Calculated properties

β-Si<sub>3</sub>N<sub>4</sub>(10-10) with 4.5 × 10¹⁴ NH<sub>2</sub>/cm² and 4.5 × 10¹⁴ NH/cm², etch step (*N)SiF3 + HF(g) + HF(g) → *NH + HF(g) + SiF4(g) (HF breaking the last Si-N back bond, with a second HF as the proton's relay; once the site has reacted with 2 HF; the site also has a dative bond to *NH2), supercell cross-section 1.32 nm² by r2SCAN+rVV10 → product N-H bond length (new bond) 1.01 angstrom